Calculated properties

| Crystal | Case | Method | Remark | ΔE_diss(0 K) [eV] |
|---|---|---|---|---|
| SFBr⁺ → SBr⁺ + F (gas phase) | - | ωB97M-V//ωB97X-D3(BJ) | not checked against measurements | 3.40 |
| the gas-phase dissociation SiCl2(NEt2)⁻ → SiCl(NEt2) + Cl⁻ | - | ωB97M-V//ωB97X-D3(BJ) | not checked against measurements | 1.40 |
| gas-phase release of a singly charged hydrogen cation from SiH(NSi2H6)⁺ to form Si(NSi2H6) | - | ωB97M-V//ωB97X-D3(BJ) | not checked against measurements | 8.53 |
| CrS2⁻ formation by gas-phase elimination of atomic S from CrS3⁻ | - | ωB97M-V//ωB97X-D3(BJ) | not checked against measurements; unsure, as CCSD(T) disagrees; spin-contaminated | 3.12 |
| the gas-phase dissociation AlH2(NH2)⁻ → AlH(NH2)⁻ + H | - | ωB97M-V//ωB97X-D3(BJ) | not checked against measurements; the ion is at best metastable | 2.42 |
| gas-phase dissociation Ge(vinyl)⁺ → Ge + C2H3⁺ | - | ωB97M-V//ωB97X-D3(BJ) | not checked against measurements; an atom's spin-orbit lowering may be too small | 4.73 |
| neutral loss of I from rearranged gaseous RhOI2⁺ yielding the fragment ion RhOI⁺ | - | ωB97M-V//ωB97X-D3(BJ) | not checked against measurements; unsure, as CCSD(T) disagrees; includes a large, rough spin-orbit shift; a ground state's spin is unsure | 1.64 |
| gas-phase dissociation SeCl(NHMe)⁻ (in loosely held pieces) → Se(NHMe) + Cl⁻ | - | ωB97M-V//ωB97X-D3(BJ) | not checked against measurements | 0.82 |
| gas-phase dissociation GeMe3(OMe)⁺ → GeMe2(OMe) + CH3⁺ | - | ωB97M-V//ωB97X-D3(BJ) | not checked against measurements | 4.27 |
| loss of H2O⁺ from gaseous LaCl3(OH2)⁺ to leave neutral LaCl3 | - | ωB97M-V//ωB97X-D3(BJ) | not checked against measurements | 3.71 |
| MoFCl2⁺ → MoCl2⁺ + F (gas phase) | - | ωB97M-V//ωB97X-D3(BJ) | not checked against measurements | 4.73 |
| gas-phase dissociation SiH2(thf)⁻ (in loosely held pieces) → SiH2⁻ + THF | thf: tetrahydrofuran | ωB97M-V//ωB97X-D3(BJ) | not checked against measurements | 0.29 |